Calculated properties

Calculations on Lu2HfO5 (space group Cmcm, orthorhombic) with PBE0 yield an electronic dielectric constant of 3.41, a lowest optical phonon frequency at Γ of 77 cm⁻¹ and a top of the phonon spectrum at Γ with the LO–TO correction applied of 781 cm⁻¹. Calculations on BeGe2O5 (space group Pnnm) with r²SCAN yield a cell volume per atom of 10.4 Å^3/atom. Calculations on MnCoRhGa (space group F-43m) with r²SCAN yield a bulk modulus B0 of 169 GPa. Calculations on Ge2TeSe (space group R3m) (wavelength: 670, thickness: 2500, diameter: 30, bias: 5, gap: HSE06, bands: semilocal) with AMSET (on r²SCAN's bands) yield an electron mobility (μe) in the PD of 300.0 cm² V⁻¹ s⁻¹ and a μp in the photodiode of 173.7 cm² V⁻¹ s⁻¹. Calculations on MgCu2-type ZrV2 with GGA-PBEsol yield a crystallographic density Dx of 6.72 g/cm3, a ΔE vs. competing phases of 45 meV/atom and a DOS at EF of 1.74 per eV per atom. As measured, it has a density of 6.4 g/cm³. Calculations on RbTi3Bi5 (space group P6/mmm, hexagonal) with Eliashberg theory (on r²SCAN's linear response, with PBEsol's spin-orbit correction) yield a product λ⟨ω²⟩ of EPC constant and mean square phonon frequency in r2SCAN, with any SOC correction of 135 meV² and a r2SCAN logarithmically averaged phonon energy ħω_log, with the spin-orbit coupling correction if any of 11.7 meV. With r²SCAN+U, we obtain for Cs2FeO4 (space group Pnma) (remark: the magnetic order is undecided) a magnetization M of 0.29 μ_B/atom. With r²SCAN, we obtain for B2 IrAl (wavelength: 633, thickness: 10) a minimum plasma energy over polarizations of 4.36 eV, an intermediate-to-maximum principal plasma frequency ratio of 1, a reflectance (633 nm) of 47 %, a −Re(ε)/Im(ε) at a wavelength of 633 nm of 0.00, a L* of 72 and a redness (a*) of 3. Calculations on TiNb4V3O10 (space group C2/c) with r²SCAN+U yield a crystallographic density Dx of 6.11 g/cm3 and a ΔE vs. competing phases of 45 meV/atom. Calculations on CaLaSe2 (space group P4/mmm, tetragonal) (spin-orbit: if heavy) with phonons alone in r²SCAN, at 300 K yield an intrinsic (phonon-limited) resistivity ρ at 300 K of 18.91 μΩ·cm and an electron MFP at 300 K (r²SCAN, incl. SOC correction if any) of 11.3 nm. With HSEsol, we obtain for chalcopyrite GaAlAs2 a cell volume per atom of 22.4 Å^3/atom. With r²SCAN, we obtain for Al2GeTe (space group I-42d, tetragonal) a ΔEf of -0.27 eV atom⁻¹. With r²SCAN+DMFT at 600 K, we obtain for Ru2O3F (space group Amm2, orthorhombic) (double counting: following, bands: r2scan, kelvin: 600) a relative resistivity variation (assumed scattering rate 1/τ → 0.1/τ) of 67 %. Calculations on NaB3Se5 (space group Pna2_1, orthorhombic) with r²SCAN yield a cell volume per atom of 22.8 Å^3/atom. Calculations on the (0001) surface of K2F (space group P-3m1) with r²SCAN yield a surface energy of 0.25 J/m^2. Calculations on SnSb2Te4(0001) (space group R-3m, rhombohedral) with r²SCAN+rVV10 yield a surface energy of 0.16 J/m^2. Calculations on AlIrSe3 (space group R3m, rhombohedral) with r²SCAN+rVV10 yield a crystallographic density Dx of 6.89 g/cm3, a ΔE vs. competing phases of 75 meV/atom and a cohesive energy of 4.51 eV atom⁻¹. With r²SCAN, we obtain for the (10-11) surface of TiCoB (space group P-62m) (no spin) a vacuum work function of 3.53 eV. Calculations on CuNbN2 (space group R-3m, rhombohedral) with r²SCAN yield a ΔEf of -0.58 eV atom⁻¹. With r²SCAN, we obtain for YGe2 (space group I41/amd) a ΔEf of -0.57 eV atom⁻¹. Calculations on Ag2InRhO4 (space group P-31m, trigonal) with HSE06 yield a magnetization M of 0.00 μ_B/atom. Calculations on Mg2TiB6 (space group P6/mmm) with GGA-PBEsol yield an ωln of 58.4 meV, an intrinsic London penetration depth of 46 nm, a superconducting coherence length in the clean limit of 1146 nm, a Fermi-surface variation of the superconducting energy gap Δ of 419 % and a λ⟨ω²⟩ of 1610 meV². With r²SCAN, we obtain for AgSn3(011) (space group Pmmm, orthorhombic) a vacuum work function of 4.29 eV. Calculations on HgGa2Se2 (space group P-6m2, hexagonal) with r²SCAN+rVV10 yield a ΔEf of -0.50 eV atom⁻¹.